Calculated properties

| Formula | Symmetry | Theory | Resistivity × MFP, worst axis [×10⁻¹⁶ Ω m²] |
|---|---|---|---|
| hexagonal NbCo3B2 | P6/mmm, No. 191 | r2SCAN meta-GGA | 22.3 |
| orthorhombic Y5ZrPt6 | Immm, No. 71 | r2SCAN meta-GGA | 15.0 |
| hexagonal MgZn6Ga6 | P6/mmm, No. 191 | r2SCAN meta-GGA | 11.6 |
| CaYAu3 | Cmcm | r2SCAN meta-GGA | 20.1 |